First-principles data

crystal, symmetry, case, functional, remark, result
2H-WS2, -, "substitutional N on the S site, 2H polytype, at the measured lattice, charge -1, C3v symmetry, local vibrational mode: the 2nd highest of 3, 2-fold degenerate", r²SCAN, -, Δω_harm (¹⁴N → ¹⁵N at the defect N) -18.9 cm^-1
ZnO, -, "substitutional Mg on the Zn site adjacent to substitutional Al on the Zn site, charge +1, Cs symmetry, local vibrational mode: the 8th highest of 9, in a phonon gap", r²SCAN, "its lab check passed, but had no case like this", change in harmonic vibrational wavenumber when magnesium-26 replaces magnesium-24 in the defect center -0.9 cm^-1
hexagonal La2O3, -, "substitutional N on the O site adjacent to substitutional Al on the La site, charge -1, at a 4-fold site of O, C1 but nearly Cs symmetry, local vibrational mode: the highest of 4, shared by the defect's Al and N", r²SCAN, "its lab check passed, but had no case like this", Δω_harm (¹⁴N → ¹⁵N at the defect N) -16.7 cm^-1; ¹⁶O → ¹⁸O isotope shift of the harmonic frequency for an O atom 1.84 Å from the defect Al atom -1.0 cm^-1
monoclinic ZrO2, P2_1/c, "substitutional Si on the Zr site adjacent to substitutional Sc on the Zr site, charge -1, C1 symmetry, local vibrational mode: the highest of 3", r²SCAN, "its lab check passed, but had no case like this", ²⁸Si→³⁰Si isotope shift of the harmonic frequency for the defect's Si atom -10.5 cm^-1; ¹⁶O → ¹⁸O isotope shift of the harmonic frequency for an O atom 1.64 Å from the defect Si atom -12.3 cm^-1